Crystal  Space group  Functional  Softest optical mode frequency at q = 0 (negative if unstable) [cm-1]  Direction-averaged optical dielectric constant  Direction-averaged n(0)
Cs$_2$Ag$_2$TiS$_4$  P4$_2$/mcm  PBEsol  30.18  5.160  2.272